First-principles data

Calculations on the (100) surface of TaPt5 (space group C2/m) (12.6 Å film) with DFT-HSE06 yield a work function of 5.12 eV.
With HSE12s, we obtain for AlRhIrMg(110) (space group F-43m) (4.3 Å slab) a work function of 4.40 eV.
Calculations on In3AgAu2Ca3(10-10) (space group P-62m) (20.5 Å slab) with r2SCAN+SOC yield a work function of 3.18 eV.
Calculations on NbGe(001) (space group P2_13) (15.3 Å slab) with DFT-PBEsol yield a work function of 4.16 eV.
Calculations on PbYb(101) (space group P4/mmm) (13.8 Å slab) with DFT-r2SCAN yield a work function of 3.51 eV.
With DFT (LDA), we obtain for PtSeTe(11-20) (space group P3m1) (7.9 Å slab) a work function of 5.31 eV.
Calculations on a freestanding sheet of MnTaTe2 (space group P2_1/c) (2 layers thick) with rVV10 yield a work function of 4.39 eV.
With DFT (LDA), we obtain for a thin (10-10)-oriented layer of HfNbCSn (approximately 8 Å thick) a work function of 3.95 eV.